Formula & Symmetry & System & Theory & Result \\
\hline
trigonal Mo2 S2 Se4 Si1 & P-3m1, No. 164 & temperature: 300 & r²SCAN+rVV10 & c-axis κ_lat at 300 K from first-principles Boltzmann transport (r²SCAN) 1.10 W/m·K \\
trigonal Co1 Na2 O8 Rb1 V2 & P-3m1, No. 164 & - & DFT-HSE06 & calculated smallest direct band-gap energy Eg,dir 4.04 eV; calculated Eg (with SOC) 3.93 eV \\
hexagonal In1 Mo3 Se6 & P-62m, No. 189 & - & DFT-r2SCAN & cell volume per atom 24.5 Å3/atom \\
hexagonal B4 Hf1 Ta1 & P6/mmm, No. 191 & - & DFT-r2SCAN & r.m.s. velocity on the Fermi surface 9.76 10⁵ m/s \\